r²SCAN+rVV10 predicts that the (10$\bar{1}$0) facet of F$_3$Ir in R$\bar{3}$c, No. 167 (7.1 Å thick layer) has an electron affinity of 5.94 eV. r2SCAN predicts that Co$_3$Ni$_3$V in P6$_3$/m, No. 176 (remark: doubtful) has a volume of 10.8 Å³ per atom. LDA predicts that the (11-20) surface of BaPdAg2 in R-3m (4.6 Å film) has a work function of 2.47 eV. r2SCAN gives a neutral O vacancy (site 2 of 5) in Y3WO7 in C2221 (44-atom cell, from the pure elements) a formation energy of 2.62 eV. MACE-MPA-0 (machine-learned potential) predicts that As$_3$B$_4$P in P$\bar{4}$3m, No. 215 has a bulk modulus of 174 GPa. HSE06 predicts that Hf replacing Ta (Hf$_{\mathrm{Ta}}$) (site 2 of 3) in NbTa$_2$W$_3$ in C2/m, No. 12 (on 1 of 12 sublattice sites) has a density of states within about 0.4 eV of the Fermi level of 0.664 states/eV per atom. PBEsol predicts that a neutral C vacancy defect (Vac$_{\mathrm{C}}$) in AsCNTi$_3$ in P$\bar{3}$m1, No. 164 (48-atom supercell) has a density of states within about 0.4 eV of the Fermi level of 0.439 states/eV per atom. r2SCAN gives a neutral C interstitial in HfZrCoSi2 in C2/m (30-atom cell, from the pure elements) a formation energy of 0.93 eV.